compound; case; method; remark; result
near-interface Ga dangling bond backed by three N, SiO₂ on the polar faces of Al₀.₂₅Ga₀.₇₅N; 0.6 Å into the Al0.25Ga0.75N from interface 1, the metal face, (0001), of Al0.25Ga0.75N against SiO2, total charge 0, reaction: Ga-H → bare Ga + H on a nearby anion; RPBE + transition-state theory with a kT/h prefactor; "one path at one site in one model; no saddle lies above both ends; not checked against measurements"; "decadic logarithm of the forward rate constant in 1/s, corrected for zero-point energy, at 125 °C -10.8; decadic logarithm of the forward rate constant in 1/s, corrected for zero-point energy, at 400 °C -0.9"
α-Al₂O₃; N at the O position adjacent to Ca at the Al position, defect charge of 0; r2SCAN; such values missed their lab check; "initial-state O 1s core-level binding energy shift relative to the pristine crystal for an atom 2.4 Å from the defect center -0.46 eV; initial-state O 1s core-level binding energy shift relative to pristine bulk for an atom 2.6 Å from the defect center (3rd highest value among 3 inequivalent site types at that distance) -0.64 eV; initial-state ΔEB(O 1s) w.r.t. perfect crystal (one atom at r = 2.6 Å from defect center, 2nd highest value of 3 site types at this r) -0.23 eV; initial-state O 1s core-level binding-energy shift relative to the perfect crystal (single atom 2.6 Å from the defect center, highest value among 3 inequivalent sites at that distance) 2.40 eV; initial-state contribution to the O 1s XPS binding-energy shift from the pristine crystal, averaged over 2 atoms 2.8 Å from the defect centre -0.82 eV; initial-state O 1s core-level binding energy shift relative to the pristine crystal for an atom 2.9 Å from the defect center -0.06 eV"
second intermediate in the HF₂⁻-mediated aqueous cleavage of the Si-Si bond of the silicon model cluster Si(SiH₃)(OH)₂-SiH₃; "2 further explicit waters, etchant at 1 mol/L, associative path; at this point: with the bond broken and a new group on the center"; B3LYP-D4/C-PCM; -; "Si–Si(leaving group) distance 4.158 Å; new-bond length d(Si–F) 1.631 Å; entering group–reaction centre–leaving group bond angle 143 deg"
F diffusion into the Ni/Si-terminated NiSi(010) surface; in the b < a < c setting, the least strongly adsorbed atom of 5.2 F atoms/nm² (3 atoms/cell), the others still on the surface, from the most stable adsorbed site to the most stable site in the top 2.15 Å; rev-vdW-DF2 + harmonic transition-state theory; "not checked against measurements; rough, as the saddle is mainly a motion of other atoms; the saddle leads to a state with a displaced host atom"; "lg(k/s⁻¹) at 200 °C -28.5; lg(k/s⁻¹) at 300 °C -21.4; lg(k/s⁻¹) at 400 °C -16.3"
monoclinic Ga₂O₃; Sn at the Ga position adjacent to Mg at the Ga position, charge +1, spin 1/2, on the Ga site with 6 O at a mean 2.00 Å and the Ga site with 6 O at a mean 2.00 Å, about C1 symmetry, nucleus: O with 2 Ga at 1.92 to 2.09 Å and 1 Mg at 2.12 Å, with the most spin; HSE06; -; "¹⁷O A_iso -52.5 MHz; electron–nuclear dipolar coupling constant T for ¹⁷O (A∥ = A_iso + 2T) -129 MHz; ¹⁷O quadrupole coupling constant -14.1 MHz; quadrupolar asymmetry parameter ηQ 0.42; Voronoi spin population of the atom 0.874 electrons; site-projected net spin of s character (PAW sphere) 0.013 electrons"
gaseous CrO2Cl(NH2); name: amidochlorodioxochromium; G0W0@ωB97X-D3(BJ)//ωB97X-D3(BJ); not checked against measurements; "electron binding energy of occupied level 1, numbered downward from the highest with degenerate levels taken together 10.9 eV; electron binding energy of occupied level 2, numbered downward from the highest with degenerate levels taken together 11.4 eV; electron binding energy of occupied level 3, numbered downward from the highest with degenerate levels taken together 12.2 eV; electron binding energy of occupied level 4, numbered downward from the highest with degenerate levels taken together 12.2 eV; electron binding energy of occupied level 5, numbered downward from the highest with degenerate levels taken together 13.0 eV; electron binding energy of occupied level 6, numbered downward from the highest with degenerate levels taken together 13.7 eV"
amorphous In-Ga-Zn oxide (In:Ga:Zn = 1:2:1); "O atom (bonded to 1 In and 2 Ga; 1.79 Å from the defect) at interstitial H (charge +1; as a hydroxyl; nearest metals Zn at 2.4 Å, Ga at 2.4 Å, In at 2.6 Å, In at 2.6 Å and In at 2.7 Å)"; r2SCAN; "not checked against measurements; a learned potential made the glass; without the cell's charged background, about 0.2 eV higher per unit of positive charge; with the core hole its sign may differ"; "initial-state O 1s core-level shift (CLS) from the mean O binding energy in the defect-free film 0.55 eV; initial-state O 1s core-level binding energy shift relative to the same atom in the defect-free structure 0.47 eV"
gas-phase dissociative ionization e⁻ + TeCl(NHtBu) → TeCl⁺ + NHtBu + 2 e⁻; -; CCSD(T)//ωB97X-D3(BJ); not checked against measurements; thermochemical threshold at 0 K 11.14 eV